DFT results

CdF2·2H2O (C2221) | r2SCAN+D4 | net magnetic moment: 0.00 μB/atom
Pd2Cd3 (Immm) | r2SCAN+rVV10 | volume: 17.4 Å³/atom
S3SbTl3 (R3m, rhombohedral) | HSE06 with spin-orbit coupling where it matters, at 300 K | density-of-states mass of the holes in HSE06: 1.44 mₑ
zirconium monotelluride (ZrTe) (P4/nmm, tetragonal) | r2SCAN | density: 6.90 g/cm³ | cohesive energy: 4.98 eV/atom | states at Fermi level: 0.375 per eV per atom
KCuZrTe3 (potassium copper zirconium telluride) (Cmcm, orthorhombic) | r2SCAN+rVV10 | shear modulus: 18 GPa | Young's modulus: 46 GPa
Sc2ZrWRu4 intermetallic (R-3m, rhombohedral), (01-15) slab | LDA | surface energy: 2.66 J/m2
Ni3GaSi5 (nickel gallium silicide) (C2/c, monoclinic) | r2SCAN | formation energy: -0.38 eV/atom
Ba2LaCu4Au intermetallic (R-3m, rhombohedral) | r2SCAN | density: 6.94 g/cm³ | energy above competing phases: 51 meV/atom | cohesive energy: 3.63 eV/atom | states at Fermi level: 0.50 per eV per atom
Pt2Ti4N3 (platinum titanium nitride) (P-3m1, trigonal), (0001) slab | RPBE (remark: on (0001), next to Pt) | barrier to splitting gaseous H2O in RPBE: 1.52 eV | transition-state energy for splitting H2O in RPBE: 1.52 eV
Hf3N2P2 (R-3m, rhombohedral) | r2SCAN | density: 9.52 g/cm³ | energy above competing phases: -51 meV/atom | cohesive energy: 6.68 eV/atom | states at Fermi level: 0.12 per eV per atom
Ag7GeS6 (P213, cubic), element: Ag, temperature: 600, vacancies: 0 | PET-MAD corrected by r2SCAN, by classical dynamics | log tracer diffusion coefficient of Ag (or its upper limit) at 600 K in the perfect crystal: -4.87 log₁₀ of cm²/s | activation energy of Ag's diffusion in the perfect crystal, in dynamics under a potential corrected by DFT: 0.14 eV
AsCa2LaMg2O12Si2 (I41/acd, tetragonal) | r2SCAN | shear modulus: 73 GPa | Young's modulus: 185 GPa